Simulation summary

Co2SbAsSe2 [P21] | PET-OMat-S (machine-learned potential) | formation energy -0.31 eV/atom